DFT results

- orthorhombic AuGe in Cmcm, No. 63: r²SCAN root-mean-square Fermi velocity 9.61 10⁵ m/s, plasma frequency along a 7.11 eV, plasma frequency along b 6.42 eV, plasma frequency along c 5.73 eV
- ZnMoN2 in R3m: rev-vdW-DF2 net magnetic moment 0.0 μB/atom
- orthorhombic LiGaSb4 in F222, No. 22: G₀W₀@r2SCAN calculated band gap by G0W0 to which the spectrum is moved 0.85 eV, calculated band gap by G0W0 0.85 eV
- MnP-type PdSn: r²SCAN resistivity at 300 K of a square wire 8 nm wide in r2SCAN 24.9 μΩ cm
- tetragonal Ti7NbN8SBr7 in P4mm, No. 99: r²SCAN net magnetic moment 0.0 μB/atom
- rhombohedral Na2SnGeI3Br3 in R3, No. 146: DD-r2SCANH with spin-orbit coupling calculated band gap 3.0 eV
- skutterudite IrP3: r²SCAN formation energy -0.7 eV/atom
- Cu4ZnS5 in P3m1: r²SCAN bulk modulus 78 GPa
- triclinic V3(O2)F13 in P-1, No. 2: r2SCAN+U+rVV10 volume 13 Å³/atom
- orthorhombic FeNiB2 in Pmc2_1, No. 26, double counting: fixed, bands: r2scan, kelvin: 600: r2SCAN+DMFT at 600 K with a fixed double counting, paramagnetic, with an assumed rate for phonons (remark: with mostly assumed scattering) resistivity at 600 K by DMFT 209 μΩ cm
- Ba2HfO4 in I4/mmm: r²SCAN static dielectric constant 29
- cubic MgAl2 in Fd-3m, No. 227: linear response in r2SCAN electron-phonon coupling λ 0.42
- trigonal Ag5Pb2O6 in P-31m, No. 162: r²SCAN bulk modulus 107 GPa
- PbSn2O6 in Pbcn, carriers: electrons, level: amset-hse06, length: 40, thickness: 5, oxide: 1.5, gates: 1, supply: 1, off: -10: DEVSIM, from AMSET on HSE06's bands on-current of the n-type transistor 903 μA/μm
- tetragonal Cu3ZnPo4 in I-42m, No. 121: r2SCAN+rVV10 net magnetic moment 0.0 μB/atom
- hexagonal BiZr3Te2 in P-62m, No. 189, spin-orbit: if heavy: Ziman's formula (on r2SCAN's electron-phonon coupling, with PBEsol's spin-orbit correction) rise of the phonon-limited resistivity with temperature at 300 K in r2SCAN, with any correction for spin-orbit coupling 0.355 % per K